{"compound": "initially clean Mo(100) with 5.1 F atoms added per nm²", "system": "recoil ejection of F from the surface, single recoil event of 6.045 eV, outermost F knocked outward at 0° to the surface normal, 2 F-Mo bonds to the substrate, 0.79 nm² supercell at 0 K", "method": "r²SCAN molecular dynamics", "remark": "the fragment may still share charge with the slab where its flight was stopped", "kinetic energy of the F along the normal (at 7.06 fs) [eV]": 5.12, "kinetic energy of the F along the normal (at 15.05 fs) [eV]": 3.71, "kinetic energy of the F along the normal (at 22.84 fs) [eV]": 2.74, "kinetic energy of the F along the normal (at 33.9 fs) [eV]": 1.93, "kinetic energy of the F along the normal (at 46.8 fs) [eV]": 1.50}
{"compound": "initially clean Al(100) with 3.1 F atoms added per nm²", "system": "recoil ejection of F from the surface, 8.192 eV primary knock-on atom F in the topmost position, 1 F–Al bond to the slab, directed along the normal toward vacuum, 1.27 nm² cell, 0 K, one simulation", "method": "r²SCAN molecular dynamics", "kinetic energy of the F along the normal (at 6.17 fs) [eV]": 6.28, "kinetic energy of the F along the normal (at 13.57 fs) [eV]": 4.04, "kinetic energy of the F along the normal (at 21.19 fs) [eV]": 2.69, "kinetic energy of the F along the normal (at 32.42 fs) [eV]": 1.85, "kinetic energy of the F along the normal (at 45.57 fs) [eV]": 1.44, "kinetic energy of the F along the normal (at 57.59 fs) [eV]": 1.28}